{"formula": "reaction Rh(acac)(cod)* → Rh(acac)* + cod* on Rh(111) precovered with 7.6 O per nm²", "case": "1.57 nm² cell, acac: acetylacetonate, cod: 1,5-cyclooctadiene", "xc": "r²SCAN+rVV10//rev-vdW-DF2", "remark": "the same calculation in rev-vdW-DF2 missed its lab check on clean surfaces' barriers; the layer has a lower arrangement that the search missed; the layer rearranges into a higher form than its reference, and a lower one may exist; the search may have missed a lower arrangement of the layer; only an estimate, as no saddle converged; the slab's lower magnetic state isn't used", "energy of the activated complex relative to the reactant in the gas phase [eV]": -0.78}
{"formula": "near-interface Si dangling bond with three Si back-bonds at HfO₂/Si(001)", "case": "0.6 Å into the Si from interface 1, the upper (001) face of Si against HfO2, total charge 0, reaction: Si-H + HF → Si-F + H2", "xc": "HSE06 + transition-state theory with a kT/h prefactor", "remark": "one path at one site in one model; an end point may not be fully relaxed; more than one step, with one saddle converged; not checked against measurements", "log10 of the forward rate constant (s⁻¹) from the ZPE-corrected barrier at 125 °C": -3.0, "log10 of the forward rate constant (s⁻¹) from the ZPE-corrected barrier at 400 °C": 3.7}
{"formula": "amorphous indium-gallium oxide (2:1 In:Ga)", "case": "108 O atoms, pristine, quenched model 6", "xc": "r²SCAN with semicore states", "remark": "such values missed their lab check; a learned potential made the glass", "all-site mean magnitude of C_Q (e²qQ/h) for ¹⁷O [MHz]": 3.79, "mean absolute ¹⁷O quadrupolar coupling constant C_Q over the 58 sites coordinated by 3 metal atoms [MHz]": 4.87, "mean absolute ¹⁷O quadrupolar coupling constant C_Q over the 50 sites coordinated by 4 metal atoms [MHz]": 2.54}
{"formula": "Pd2Si", "sg": "P-62m", "case": "Ca on Pd's site, the lowest of the inequivalent sites", "xc": "PBEsol on r²SCAN geometries", "remark": "not checked against measurements", "solution energy of Ca relative to bulk Ca and bulk Pd [eV]": 0.10}
{"formula": "amorphous indium-gallium oxide (1:1 In:Ga)", "case": "O atom (bonded to 1 In and 2 Ga; 3.32 Å from the defect) at an O vacancy (charge +2; the missing O was bonded to 2 In and 1 Ga; nearest metals In at 1.9 Å, In at 2.3 Å, Ga at 2.6 Å, Ga at 3.1 Å and In at 3.2 Å)", "xc": "r2SCAN meta-GGA", "remark": "not checked against measurements; a learned potential made the glass; without the cell's charged background, about 0.2 eV higher per unit of positive charge; with the core hole its sign may differ", "initial-state contribution to the O 1s binding energy shift from the average over O atoms in the defect-free film [eV]": 0.22, "O 1s BE shift (initial state only, same atom, defective minus pristine) [eV]": 0.26}
{"formula": "β-gallium(III) oxide", "sg": "C2/m", "case": "Rh-on-Ga substitution (Rh_Ga), octahedral Ga site, neutral charge state, defect concentration 1 × 10²⁰ cm⁻³", "xc": "HSE06 (partly with r²SCAN force constants) + T-matrix and Boltzmann transport", "remark": "the same calculation in r2SCAN missed its lab check", "mean phonon scattering rate at 1.5 THz due solely to defect-induced IFC changes [ns⁻¹]": 0.44, "mean phonon scattering rate at 2 THz due solely to defect-induced IFC changes [ns⁻¹]": 1.6, "mean phonon scattering rate at 3 THz due solely to defect-induced IFC changes [ns⁻¹]": 5.2, "mean phonon scattering rate at 4 THz due solely to defect-induced IFC changes [ns⁻¹]": 24, "mean phonon scattering rate at 6 THz due solely to defect-induced IFC changes [ns⁻¹]": 46}
{"formula": "HfSiO4", "sg": "I41/amd", "case": "Ti on Hf's site next to a vacancy of O, charge -1, spin 1/2, about Cs symmetry, nucleus: O with 1 Si at 1.62 Å, 1 Hf at 2.09 Å and 1 Ti at 2.24 Å, 2.24 Å from the atom with the most spin, mean of 2 alike", "xc": "HSE06 hybrid DFT", "smallest-magnitude principal value of the ¹⁷O hyperfine tensor [MHz]": 0.24, "¹⁷O HFC principal value Aii (second largest in magnitude) [MHz]": 1.90, "largest-magnitude principal value of the ¹⁷O hyperfine tensor [MHz]": 2.86, "core-polarization contribution to the ¹⁷O isotropic hyperfine coupling constant [MHz]": -0.49}
{"formula": "AlH₂ on the Al-terminated (101̄1) surface of Ni₂Al₃", "xc": "RPBE//rev-vdW-DF2", "remark": "the same calculation in rev-vdW-DF2 missed its lab check", "formation energy relative to Al(s) and H₂(g) [eV]": -0.32}
{"formula": "the reaction H2* → 2 H* on Ir(111) precovered with 7.8 CO per nm²", "case": "1.03 nm² cell", "xc": "harmonic transition-state theory on rev-vdW-DF2", "remark": "this method missed its lab check on clean surfaces' barriers; DFT didn't follow the whole path", "log10(kf/s⁻¹) at 200 °C": 9.3, "log10(kf/s⁻¹) at 300 °C": 9.6, "log10(kf/s⁻¹) at 400 °C": 9.8, "log₁₀(k_−1/s⁻¹), reverse step, per site with θ = 1 for each reacting adsorbate, T = 300 °C": 6.6, "log10(reaction probability per collision from the gas) at 300 °C, site blocking by the layer ignored": -2.5}
{"formula": "sapphire (aluminum oxide)", "case": "Cl-on-O substitution adjacent to a N-on-O substitution (Cl_O–N_O), charge +1, spin 1/2, about C1 symmetry, nucleus: Al with 5 O at 1.85 to 2.00 Å and 1 N at 1.91 Å, 1.91 Å from the atom with the most spin", "xc": "DD-PBE0 on HSE06 geometries", "remark": "the isotropic part lacks core polarization", "²⁷Al isotropic hyperfine coupling constant [MHz]": -22.6, "b(²⁷Al) = (A∥ − A_iso)/2 [MHz]": 1.82}
{"formula": "hydroxylated rutile SnO2(110), with 4.7 terminal OH and 4.7 bridging OH per nm²", "case": "Zn atom (in C2H5Zn; bonded to C, and to 2 O of the surface) of the adsorbed product of the step O-H* + ZnEt2 → O-ZnEt* + C2H6, coverage 0.78 per nm²", "xc": "PBEsol ΔSCF on r²SCAN+rVV10 geometries", "remark": "not checked against measurements; the product may have lower forms", "Zn 2p3/2 XPS shift relative to Zn bonded to 2 C in diethylzinc vapor [eV]": -1.23}
{"formula": "nitrogen vacancy near the Si₃N₄/GaN(11̄00) interface", "case": "d_int = 0.5 Å in GaN (interface #2), 1NN shell: 3 Ga, 1 Si", "xc": "HSE06 hybrid DFT", "remark": "one site in one model; includes a wider rearrangement of the stack; involves a charge at which the stack's own anions bond to each other; not converged with the cell's size; this method missed its lab check", "Et − Ev (+3/+1), GaN [eV]": 1.38, "trap level (+3/+1) below EC of GaN [eV]": 1.83, "thermodynamic charge-state transition energy (+3/+1) measured from the valence band top of amorphous Si₃N₄ [eV]": 0.37, "trap depth below the conduction band of amorphous Si₃N₄, +3/+1 transition [eV]": 4.07}
{"formula": "a-InGaZnO (In:Ga:Zn = 2:3:1)", "case": "H atom (neighbours Ga at 1.57 Å (which has 3 O); nearest O at 2.49 and 2.64 Å) at an O vacancy with one H 6.0 Å away (charge 0; as H on metal; the missing O was bonded to 1 In and 2 Ga; the metals nearest to the vacant site are In at 2.0 Å, Zn at 2.2 Å, Ga at 2.5 Å, Ga at 3.0 Å and In at 3.1 Å)", "xc": "HSE06 on r²SCAN geometries", "remark": "a learned potential made the glass; this form is never the stable one in HSE06", "s contribution to the local spin moment in the PAW sphere [electrons]": 0.001}
{"formula": "4H-SiC", "sg": "P63mc", "case": "Sc on Si's site next to interstitial F, 4H polytype, charge -1, spin 1/2, on the quasi-cubic site of Si, about C1 symmetry, nucleus: Si with 4 C at 1.81 to 1.88 Å, 1.81 Å from the atom with the most spin", "xc": "HSE06 hybrid DFT", "remark": "this charge is never the stable one; the isotropic part lacks core polarization", "²⁹Si A-tensor principal component of least magnitude [MHz]": 26.7, "middle principal silicon-29 HFC value by magnitude [MHz]": 31.6, "largest-magnitude principal component of A(²⁹Si) [MHz]": 33.0}
{"formula": "surface reaction CH₃OH* → CH₃* + OH* on Mo(110) precovered with 1.7 PhEt/nm²", "case": "1.75 nm² cell, PhEt: ethylbenzene", "xc": "r²SCAN+rVV10//rev-vdW-DF2", "remark": "the same calculation in rev-vdW-DF2 missed its lab check on clean surfaces' barriers; the search may have missed a lower arrangement of the layer; the clean surface's cell may differ in width", "ΔETS relative to the clean surface (gas-phase reference for both) [eV]": 0.14}
{"formula": "sinoite (disilicon dinitride oxide)", "case": "Cr-on-Si substitution (Cr_Si), charge -1, spin 3/2, about C1 symmetry, nucleus: N with 2 Si at 1.67 to 1.68 Å and 1 Cr at 1.91 Å, 1.91 Å from the atom with the most spin", "xc": "r²SCAN on HSE06 geometries", "remark": "in a test radical the isotropic part was over 25% off the all-electron value", "isotropic part of the nitrogen-14 hyperfine tensor [MHz]": -3.23, "axial part b of the ¹⁴N hyperfine interaction (A∥ = a_iso + 2b) [MHz]": 0.57}
{"formula": "amorphous gallium-zinc oxide (1:1 Ga:Zn)", "case": "Zn atom (bonded to 4 O; 2.35 Å from the defect) at interstitial H (charge -1; as H on metal; nearest metals Zn at 1.7 Å, Zn at 1.8 Å, Zn at 2.3 Å, Zn at 2.4 Å and Zn at 2.7 Å)", "xc": "r2SCAN meta-GGA", "remark": "such values missed their lab check; a learned potential made the glass; usually not the lowest form at this charge; includes a lasting rearrangement of the glass", "⁶⁷Zn quadrupolar coupling constant C_Q [MHz]": 25.5, "quadrupole asymmetry parameter η": 0.26}
{"formula": "bare θ-TaN(0001), ending in Ta", "case": "C atom (in C2H6Si; bonded to 3 H and Si) of reacted SiMe3Cl (split into C2H6Si (on Ta), CH3 (on Ta) and Cl (on Ta)), adsorbed at a surface density of 1.12 × 10¹⁴ per cm²", "xc": "RPBE ΔSCF on r²SCAN+rVV10 geometries", "remark": "its lab check passed, but had no case like this; the surface is metastable, as it has a lower form; other products may be lower", "C 1s BE (vs. EF, one-point calibration to experiment) [eV]": 284.12}
{"formula": "GaSb (gallium antimonide)", "sg": "F4̄3m", "case": "uniaxial tension along [100] superimposed on a constant hydrostatic pressure of 4 GPa, other stress components relaxed, stress and strain relative to the hydrostatic state", "xc": "r2SCAN meta-GGA", "transverse strain perpendicular to the loading direction and to [010] at 15% tensile strain [%]": -4.0, "transverse strain perpendicular to the loading direction and to [010] at 17.5% tensile strain [%]": -4.5, "transverse strain perpendicular to the loading direction and to [010] at 20% tensile strain [%]": -5.0, "transverse strain perpendicular to the loading direction and to [010] at 22.5% tensile strain [%]": -5.6, "transverse strain perpendicular to the loading direction and to [010] at 25% tensile strain [%]": -6.2, "transverse strain perpendicular to the loading direction and to [010] at 26.5% tensile strain [%]": -6.7}
{"formula": "aqueous conversion of [Zr(C3H6NO3)(OH)3(H2O)2] (capped octahedral, singlet, ligand bound by 1 amine N and 1 carboxyl O, protonated at alcohol O) to [Zr(C3H6NO3)(OH)3(H2O)2] (octahedral, singlet, ligand bound by 1 carboxyl O, protonated at alcohol O)", "case": "ligand, in any protonation state: L-serinate", "xc": "ωB97M-V/SMD//B3LYP-D4 with 12 explicit outer waters and a learned potential's vibrations", "remark": "not checked against measurements; unsure by about 10 kJ/mol", "change in standard Gibbs free energy at 25 °C [kJ/mol]": 13.0}
{"formula": "a-InGaZnO (In:Ga:Zn = 1:4:1)", "case": "Zn atom (neighbours O at 1.88, 1.97, 1.98 and 2.10 Å; nearest metal Ga at 2.86 Å), pristine, quenched model 3", "xc": "r2SCAN meta-GGA", "remark": "not checked against measurements; a learned potential made the glass", "initial-state contribution to the Zn 1s binding energy shift from the average over Zn atoms in the defect-free film [eV]": -0.06}
{"formula": "polar o-phase (Pca21) HfO₂ (011) film with 8 layers of metal ions and vacuum on both sides", "case": "bulk P along [001], H₂O surface density of 4 per 37 Å² on each of the two faces", "xc": "PBEsol on r²SCAN+rVV10 geometries", "remark": "the same calculation in r2SCAN+rVV10 missed its lab check; includes the effect of the field from its faces' net charge; the bare film is only metastable", "integral adsorption energy per H₂O, starting from the uncovered film (negative for exothermic uptake) [eV]": -1.257}
{"formula": "amorphous gallium-zinc oxide (2:1 Ga:Zn)", "case": "Ga atom (neighbours O at 1.88, 1.93 and 1.97 Å; H at 1.84 Å; nearest metal Ga at 2.93 Å; 1.84 Å from the defect) with the most spin in its sphere at an O vacancy with one H 3.0 Å away (charge 0; as H on metal; the missing O was bonded to 2 Ga and 2 Zn; the metals nearest to the vacant site are Ga at 1.9 Å, Zn at 2.1 Å, Ga at 2.1 Å, Zn at 3.2 Å and Ga at 3.2 Å)", "xc": "HSE06 on r²SCAN geometries", "remark": "not checked against measurements; a learned potential made the glass; this method's Ga and In couplings were 30 to 70% too small in two measured radicals; the isotropic part lacks core polarization; this form is never the stable one in HSE06", "isotropic hyperfine parameter for ⁶⁹Ga [MHz]": 2386, "smallest-magnitude principal value of the ⁶⁹Ga hyperfine tensor [MHz]": 2315, "⁶⁹Ga HFC tensor principal value of intermediate magnitude [MHz]": 2320, "largest-magnitude principal value of the ⁶⁹Ga hyperfine tensor [MHz]": 2523}
{"formula": "MgF2", "sg": "P42/mnm", "case": "rutile-type structure, in tension along [110], other stresses relaxed", "xc": "RPBE", "remark": "past the first instability in r2SCAN", "tensile stress (true) at 10% extension [GPa]": 9.11, "tensile stress (true) at 11.2% extension [GPa]": 9.44, "tensile stress (true) at 11.9% extension [GPa]": 9.56, "tensile stress (true) at 12.5% extension [GPa]": 9.52, "tensile stress (true) at 13.8% extension [GPa]": 9.66, "tensile stress (true) at 15% extension [GPa]": 9.60}